With DFT-r2SCAN, we obtain for TaN in contact with AlGaN2 (000-1) a γ_int of -0.58 J/m².
Calculations on NbN on β-Ga2O3(-201) with DFT-r2SCAN yield a γ_int of 1.08 J/m².
Calculations on Ir on InAlAs2(110) with DFT-r2SCAN yield a γ_int of 0.93 J/m².
Calculations on PdSn4 on AlP(001) with DFT-r2SCAN yield a γ_int of 0.75 J/m².
With DFT-r2SCAN, we obtain for ScCu in contact with GaN (0001) a γ_int of -1.14 J/m².
Calculations on TiSi in contact with In2AsP (001) with DFT-r2SCAN yield a γ_int of 0.55 J/m².
With DFT-r2SCAN, we obtain for Ta2C on H-terminated diamond(001) a γ_int of 3.43 J/m².
Calculations on NbN in contact with AlGaN2 (0001) with DFT-r2SCAN yield a γ_int of 0.35 J/m².
With DFT-r2SCAN, we obtain for Yb3Ge5 in contact with GaN (0001) a γ_int of 1.64 J/m².
Calculations on ErGa2 in contact with α-Ga2O3 (0001) with DFT-r2SCAN yield a γ_int of -1.69 J/m².
Calculations on Yb in contact with O-terminated diamond (110) with DFT-r2SCAN yield a γ_int of -2.51 J/m².
Calculations on InP3 in contact with GaN (0001) with DFT-r2SCAN yield a γ_int of 1.42 J/m².